An ordered monolayer of the carboxylic acid C3H6O2 (R-COOH → RCOO* + ½ H2, R = ethyl) on bare Mo(110) substrate (surface density 3.58 molecules per nm², 1 in each cell) was studied in rev-vdW-DF2 (remark: a carboxylate has bent over, and binds through its carbon too), where its number of adsorbate–surface bonds averaged over the molecules equals 6 per molecule, its avg. bond length, adsorbate O to substrate Mo equals 2.17 Å and its avg. bond length, adsorbate C to substrate Mo equals 2.41 Å.